Computed values

With transition-state theory on optB88-vdW//r2SCAN+rVV10, we obtain for MoO2Cl2 adsorbed on bare W-terminated (0001) surface of WC (0.88 nm² periodic slab model) (remark: not checked against measurements; a bond of the adsorbed molecule is much longer than in the gas; a lower, reacted state exists; a structure isn't fully relaxed) an activation energy for molecular desorption from the Arrhenius equation at 250 °C of 4.00 eV, a log10 of the molecular desorption rate constant in s⁻¹ at 150 °C of -29.5, a log10 of the molecular desorption rate constant in s⁻¹ at 250 °C of -20.3, a log10 of the molecular desorption rate constant in s⁻¹ at 350 °C of -14.2 and a log10 of the molecular desorption rate constant in s⁻¹ at 450 °C of -9.7.